We ran r2SCAN on W3O5 [P-3m1] and found that its formation energy per atom is -1.87 eV/atom. When Mg2SbN3 [Cmme] (spin polarization neglected) is calculated with r2SCAN, the mean atomic volume is 13.2 Å^3/atom. We ran r2SCAN+U on AlMn2NiLi2O8 [C2/m] and found that its mean atomic volume is 9.4 Å^3/atom. We ran r2SCAN on Sc2Mg2BaN4 [P4/m] and found that its mean atomic volume is 14.9 Å^3/atom. We ran AMSET (on r2SCAN's bands) on CuCsS [Cmcm] (light: 450, lifetime: 1, gap: HSE06, bands: semilocal) and found that its μe in the photovoltaic cell is 20.9 cm²/(V s) and its hole mobility μp in the solar cell is 7.2 cm²/(V s). We ran r2SCAN on Cs2PtGe3 [P63/mcm] (no spin) and found that its formation energy per atom is -0.31 eV/atom. We ran r2SCAN on Cs2KAgO4NF [P3] (spin polarization neglected) and found that its mean atomic volume is 20.6 Å^3/atom. We ran r2SCAN+rVV10 on TeS7 [P2_1/c] and found that its modulus of rigidity (G) is 4 GPa and its E is 11 GPa. We ran r2SCAN+rVV10 on Ga3AgMgSb4 [P-43m] and found that its formation energy per atom is -0.09 eV/atom. We ran r2SCANh on GaRhSb2O8 [Imm2] and found that its mean atomic volume is 10.8 Å^3/atom. We ran r2SCAN on RuTi3C [P4/mmm] and found that its ρ_calc is 6.31 g/cc, its ΔE vs. competing phases is 57 meV per atom, its cohesive energy of the solid is 6.33 eV/atom and its density of states at the Fermi energy is 0.75 per eV per atom. When Sn3Hf5Ba [Cmcm] is calculated with r2SCAN, the formation energy per atom is -0.21 eV/atom. We ran r2SCAN+U+rVV10 on Sc2CoCuO5 [P3m1] (remark: the magnetic order is undecided) and found that its largest atomic magnetic moment is 1.72 μB and its saturation magnetization is 0.00 T. We ran r2SCAN on CeMnFeB6 [C2/m] and found that its magnetic moment is 0.00 μ_B/atom. When Zn2SiO4 [Imma] is calculated with r2SCAN, the formation energy per atom is -2.20 eV/atom. Experiment gives Zn2SiO4 (R-3) a formation enthalpy of -1636.7 kJ/mol (298 K). We ran r2SCAN+rVV10 on stishovite (SiO2) [P4_2/mnm] and found that its formation energy per atom is -2.96 eV/atom. Experiment gives it a formation enthalpy of -874.4 kJ/mol, or -3.0207 eV/atom (stishovite, 298 K).